DFT results

We ran r²SCAN+rVV10 on the reaction O-H* + Mo(NMe2)4 → O-Mo(NMe2)3* + HNMe2 (Mo(NMe2)4 = tetrakis(dimethylamido)molybdenum) on amorphous HfO₂ film surface with an areal OH density of 6.7/nm² (simulation cell cross-section 1.19 nm²) (remark: not checked against measurements; one patch of a glass that a learned potential made) and found that its ΔE_rxn (separated reactants → separated products) is -1.41 eV.
We ran optB88-vdW//r²SCAN+rVV10 on the reaction [C2H3O2]* + Mo(CO)6 → [C2H3O2]Mo(CO)5* + CO at a full inhibitor layer of acetic acid (bound by AcOH → C2H3O2* + ½ H2; 5.6 per nm²), less one molecule per cell, on clean (100) surface of TiN (simulation cell cross-section 1.78 nm²) (remark: not checked against measurements; other bonds change too) and found that its reaction energy with the products still adsorbed, referenced to the separated reactants is 0.07 eV.